Simulation summary

amorphous In-Ga-Zn oxide (In:Ga:Zn = 1:1:4), O atom (bonded to 1 Ga and 3 Zn; 3.62 Å from the defect) at interstitial H (charge -1; as a hydroxyl; nearest metals Zn at 2.5 Å, Zn at 2.5 Å, Zn at 2.5 Å, Zn at 2.6 Å and Zn at 3.1 Å) by HSE06 on r2SCAN geometries (remark: such values missed their lab check; a learned potential made the glass; metals trap two of the electrons, and in HSE06 such forms are almost never as stable as charge +1) → oxygen-17 quadrupolar coupling C_Q 2.01 MHz
free-standing ZrO$_{2}$ slab (parent phase: polar orthorhombic Pca21, orientation: (101), cation layers: 6), polar axis [001], adsorbed species: OH⁻ (positive face) and H⁺ (negative face), 1 each per 37 Å² by r2SCAN on r2SCAN+rVV10 geometries (remark: not checked against measurements) → specific surface energy (mean of both faces, relative to the crystal and free H2O at 0 K) 1.20 J m⁻², ΔE vs. bulk m-phase (P21/c) and free H$_{2}$O at 0 K 514.2 meV per cation, energy of the parent bulk crystal relative to the bulk monoclinic (P21/c) phase 50.0 meV per cation, ΔE$_{rxn}$ per pair of charges added to the faces (clean-slab reference, H$_{2}$O consumed, exothermic if negative) -2.834 eV
thermal ALD of Ni2Si on Ni-terminated δ-Ni2Si(100) (axes b < a < c) from Ni(tmeda)Cl2, then Si2Cl6, then H2, doses: 10 Pa for 2 s then 100 Pa for 10 s then 100 Pa for 10 s, with 5 s purges, tmeda: tetramethylethylenediamine by a mean-field microkinetic model on optB88-vdW//rev-vdW-DF2 (worse than guessing on published processes) (remark: this model missed its lab check; growth from the precursor alone may be false; the model has no sink for the precursor's carbon, so any that stays limits growth; no growth of Ni2Si; that may be false, as this functional puts deposition too far uphill) → net Ni atom uptake per ALD cycle at 100 °C 0.14 atoms/nm², net Si atom uptake per ALD cycle at 100 °C 0.054 atoms/nm²
hydroxylated HfO$_{2}$ (monoclinic) ($\bar{1}$11), 2.3 terminal + 2.3 bridging OH/nm^2, reaction O-H* + Mo(NtBu)2(NMe2)2 → O-Mo(NtBu)2(NMe2)* + HNMe2 (first ligand exchange), surface cell area 1.31 nm² by r2SCAN+rVV10 (remark: this method missed its lab check on barriers; no saddle was found; the barrier from the intact adsorbed state is unknown) → energy barrier measured from the start of the path 0.00 eV, overall activation energy, largest rise from any state to a later one, with desorption included 0.92 eV
gaseous GaH2(OiPr)⁺, doublet, cation of: dihydrido(isopropoxo)gallium by ωB97X-D3(BJ) → ZPE correction 2.991 eV
Si(100) (2×1) reconstructed surface with every dimer atom capped by one Cl, aniline adsorbed, 1.18 nm² surface unit cell by r2SCAN+rVV10 → change in surface dipole moment per simulation cell upon adsorption (positive when its positive end faces outward) -0.16 e Å, vibrational zero-point term in the adsorption energy 0.02 eV, harmonic adsorption entropy at 250 °C and 1 bar -155 J/(mol K)
freestanding 10-cation-layer (010) slab cleaved from bulk C2/m β-Ga$_{2}$O$_{3}$, hkl in the 12.2 × 3.0 × 5.8 Å cell setting, 10 H$_{2}$O/69 Å² adsorbed on each face by r2SCAN on r2SCAN+rVV10 geometries (remark: not checked against measurements; some molecules are loosely bound and turn easily; sensitive to the arrangement of H) → unsigned vacuum potential jump ΔV$_{vac}$ between opposite faces 0.00 eV
the aqueous equilibrium [TeO(HO2)(OH)4]⁻ + H2O2 ⇌ [TeO(HO2)2(OH)3]⁻ + H2O, ligand, in any protonation state: peroxide by ωB97M-V/C-PCM//B3LYP-D4 with no outer waters (remark: not checked against measurements, and ωB97M-V/SMD's mean absolute error on binding constants is 8.1 log units) → log K at 25 °C 0.2
Ti (P6$_{3}$/mmc, hexagonal), coherent (10$\bar{1}$2) twin boundary by RPBE on r2SCAN geometries (remark: not checked against measurements) → fault energy per unit area 331 mJ/m²
amorphous TiO$_{2}$ with 4.1 OH/nm², reaction O-H* + Hf(NMe2)4 → O-Hf(NMe2)3* + HNMe2 (Hf(NMe2)4 = tetrakis(dimethylamido)hafnium) at a full inhibitor layer of butanethiol (bound by BuSH + OH* → C4H9S* + H2O; 2.7 per nm²), less one molecule per cell,, cell footprint 1.46 nm², gas pressure set to 10 Pa by transition-state theory on rev-vdW-DF2//r2SCAN+rVV10 (remark: not checked against measurements; one patch of a glass that a learned potential made; with estimated vibrations) → Arrhenius desorption energy E$_{des}$ of the gaseous product, T = 250 °C 0.60 eV, 250 °C desorption rate constant of the gaseous product, as log10(k/s⁻¹) 12.2
second activated complex formed when an aqueous H$_{2}$F$_{3}$⁻ ion cleaves the silicon–oxygen bond of the SiO$_{2}$ model compound Si(OSiH$_{3}$)$_{2}$(OH)-OSiH$_{3}$, 3 further explicit waters, etchant at 1 mol/L, associative path; at this point: H transfer by ωB97M-V/SMD//B3LYP-D4 → Si-O WBO (bond to leaving group) 0.42, IAO charge on the central Si atom 1.90 e, IAO charge on the leaving O -0.90 e
amorphous Al$_{2}$O$_{3}$ with 7.2 OH/nm², reaction Si(nPr)Cl3 → SiC3H7Cl2* + Cl* (Si(nPr)Cl3 = trichloro(propyl)silane), 1.11 nm² surface unit cell by HSE06-D3(BJ)//r2SCAN+rVV10 (remark: r2SCAN+rVV10 missed its lab check on barriers; one patch of a glass that a learned potential made; the slab has a lower form) → apparent activation energy relative to the separated reactants -0.50 eV
gaseous NiCp2 by ωB97M-V//ωB97X-D3(BJ) (remark: the singlet is spin-contaminated, so the true gap may be twice this) → singlet–triplet splitting E(S) − E(T) 43.0 kJ mol⁻¹
atomic H adsorbed on β-Si3N4(0001) with 6.0 Cl and 6.0 NH per nm², coverage 0.67 per nm² by rev-vdW-DF2//r2SCAN+rVV10 (remark: not checked against measurements) → adsorption energy (negative if bound) -0.07 eV, adsorption energy using one-half the total energy of free H$_{2}$ as the zero 2.36 eV
W(110) (clean surface), reaction Hf(NO3)4 → HfN4O12* (with its ring open) at a full inhibitor layer of aniline (bound by aniline → C6H6N* + ½ H2; 2.0 per nm²), less one molecule per cell,, cell footprint 1.48 nm², gas pressure set to 10 Pa by transition-state theory on rev-vdW-DF2//r2SCAN+rVV10 (remark: not checked against measurements; an upper limit; other bonds change too; the adsorbed precursor is ionized, so this holds only at about one per cell; with estimated vibrations) → log10 of net reaction events per site per second at 150 °C, disregarding competing reactions 4.1, log10 of net reaction events per site per second at 250 °C, disregarding competing reactions 4.0, log10 of net reaction events per site per second at 350 °C, disregarding competing reactions 4.0
gas-phase reaction Co(acac)(CO)2 + NH3 → Co(NH2)(CO)2 + Hacac, acac: acetylacetonato by ωB97M-V//PBE0-D3(BJ) (remark: not checked against measurements; a ground state's spin is unsure) → reaction enthalpy ΔH$_{r}$ at T = 298 K 138.1 kJ mol⁻¹, Gibbs free energy change of the reaction at 298 K and 1 bar 123 kJ mol⁻¹, Gibbs free energy change of the reaction at 500 K and 1 bar 111 kJ mol⁻¹, Gibbs free energy change of the reaction at 700 K and 1 bar 99 kJ mol⁻¹
adsorbed CH$_{2}$OH on Mo(110) with preadsorbed CH$_{2}$CHCH$_{2}$ at 2.7 per nm², 1.12 nm² surface supercell by RPBE//rev-vdW-DF2 (remark: the same calculation in rev-vdW-DF2 missed its lab check on clean surfaces) → ΔE$_{f}$ (vs. CH$_{4}$(g), H$_{2}$O(g), H$_{2}$(g)) 1.83 eV, ΔE$_{ads}$ relative to the clean surface (positive = weaker adsorption) 0.50 eV
gas-phase dissociation As2⁻ → As⁻ + As, parent molecule: diarsenic by ωB97M-V//ωB97X-D3(BJ) (remark: not checked against measurements) → fragmentation energy at 0 K 3.70 eV
H-transfer step from adsorbed CoH(PF$_{3}$)$_{2}$ to the Co(0001) surface, CoH(PF$_{3}$)$_{2}$* → Co(PF$_{3}$)$_{2}$* + H* by harmonic transition-state theory on RPBE//rev-vdW-DF2 (remark: a bond is so stretched that an adsorbate may be little more than its pieces; a ligand is bound by another atom than usual) → log10 of the reverse rate constant in s⁻¹ at 300 °C, per site at unit coverages 9.5
MoP (P$\bar{6}$m2, hexagonal), unsupported 1.11-nm-thick nanosheet with (0001) faces, made, 7 atomic planes, both outermost planes P, [11$\bar{2}$0] transport at 300 K by PBEsol on rescaled r2SCAN geometries (remark: not checked against measurements) → width-normalised Sharvin conductance G$_{Sh}$/W 4.28 G₀/nm, Sharvin conductance per unit cross section G$_{Sh}$/A 0.300 ×10¹⁵ S/m², ratio of ballistic conductance per cross-sectional area to that of the bulk 0.478, ratio of electrical conductivity to that of the bulk for a common constant relaxation time 0.269
gaseous IrS⁺, quintet, cation of: iridium monosulfide by PBE0-D3(BJ)//ωB97X-D3(BJ) (remark: the triplet is spin-contaminated, so the true gap may differ much) → ΔE(quintet → triplet) excluding zero-point energy 0.44 eV
GaN (wurtzite), Li content 8.33% and P content 8.33% of cation sites, 0 GPa, Ga$_{40}$Li$_{4}$P$_{4}$N$_{48}$ quasirandom supercell, single configuration by r²SCAN (remark: not checked against measurements) → lattice parameter a 3.166 angstrom, lattice constant c 5.165 angstrom
gaseous RuI2, name: ruthenium diiodide by CCSD(T)//ωB97X-D3(BJ) (remark: not checked against measurements; probably a little low, as the bonds to iodine come out too short) → EA_v 2.90 eV, negative-ion vertical detachment energy 2.97 eV
Ti2Rh (I4/mmm) by LAK (remark: not checked against measurements) → ρλ along the a axis at constant λ 13.2 ×10⁻¹⁶ Ω m², ρ₀λ product along c (constant mean free path approximation) 23.1 ×10⁻¹⁶ Ω m², (ρ₀λ)_avg, average over transport directions, constant mean free path 15.4 ×10⁻¹⁶ Ω m²